formula; space group; system; functional; remark; result
RuNi3Si8; Pm-3m; -; PBEsol; -; enthalpy of formation -0.5 eV atom⁻¹
NbRuCo2; P4/mmm; -; LDA; -; "density of states within about 0.2 eV of the Fermi energy 1.020 states/eV per atom; avg. Fermi velocity v_F 3.392 10⁵ m/s"
tetragonal Ru₆MoTi; P4/mmm; -; vdW-DF-cx; doubtful: it includes the strain energy of another functional's geometry; enthalpy of formation -0.1 eV atom⁻¹
CdMg4S4Se; R3m; -; PBEsol; -; m_h* (harmonic average over directions) 0.454 m₀
orthorhombic ordered Mg₀.₈₇₅Cd₀.₁₂₅O; Pmmm; -; r2SCAN; without LO-TO splitting; highest phonon wavenumber at q = 0 (without LO–TO splitting) 641 1/cm
L12-ordered NiPt₃; -; sheared by +2.25% between the [110] and [001] axes; r2SCAN+rVV10; doubtful: the run may have ended in a false, metastable or unconverged electronic or spin state; magnetic moment per atom 0.4 μB per atom
triclinic GaAlIn₂B₂N₆; P1; external pressure of 1.5 GPa; r2SCAN; -; "longest Al–neighbour distance in the first coordination sphere 1.955 Å; volume change -0.943 %"
monoclinic AlLuBr₄Cl₂; C2; -; rVV10; -; enthalpy of formation -1.8 eV atom⁻¹
tetragonal AlCu₂Ni₂; I4/mmm; biaxially strained by +2% in the (001) plane; LDA; -; density of states within about 0.2 eV of the Fermi energy 0.464 states/eV per atom
tetragonal In₂Mg₆Ba; P4/mmm; -; PBEsol+U; -; density of states within about 0.2 eV of the Fermi energy 0.438 states/eV per atom
orthorhombic Cd₅S₃SeTe; Imm2; -; revPBE0+SOC; -; calculated bandgap energy 1.8 eV
tetragonal GaNa₂LuS₄; I-4; -; HSE06; -; atomic volume 26 A^3/atom